First-principles data

## ordered Au2AgZn0.5Cd0.5 in I4/mmm, ε_[110] = +3%, uniaxial
HSE results
mean density of states in a window of roughly ±0.2 eV centred on EF: 0.232 states/eV per atom
strain energy per atom: 3.415 meV/atom
uniaxial stress (tension positive): 1.593 GPa

## Ta5Rh in P4/mmm, -1% biaxial strain in the (001) plane
PET-OMat-S (machine-learned potential) results
strain energy per atom: 2.698 meV/atom
average in-plane normal stress (+ tensile, − compressive): -2.469 GPa

## ordered Mg0.2Zn0.8S0.8Se0.2 in R3m
optB86b-vdW results
calculated lowest direct band-gap energy E_dir: 1.615 eV

## ordered PbZnS0.5Se1.5 in R3m
evGW@r²SCAN results
calculated lowest direct band-gap energy E_dir: 1.784 eV

## Na2YSbTe4 in P2/m
GGA-PBEsol results
directionally averaged hole effective mass (harmonic mean): 0.296 m_0
polycrystalline shear modulus in the Voigt-Reuss-Hill approximation: 18.27 GPa
Young's modulus (Voigt–Reuss–Hill average): 45.92 GPa
Poisson's ratio (Hill): 0.257
longitudinal wave velocity of the polycrystalline aggregate: 3.287 km s⁻¹

## ScHfMo4 in F-43m, pressure: 5 GPa
GGA-PBEsol results
mean density of states in a window of roughly ±0.2 eV centred on EF: 0.715 states/eV per atom

## In2AlGaN3As in Pm
GGA-PBEsol results
mean density of states in a window of roughly ±0.4 eV centred on EF: 0.130 states/eV per atom
largest normal-mode wavenumber at the simulation cell's Brillouin-zone center: 626.6 cm-1
mixing energy relative to In2Al2N3As and In2Ga2N3As in the Pm structure: -3.073 meV/atom

## NbZrCN in R3m, fixed VZrCN cell
MS1 results
mean density of states in a window of roughly ±0.2 eV centred on EF: 0.291 states/eV per atom
mean Fermi speed: 7.564 10⁵ m/s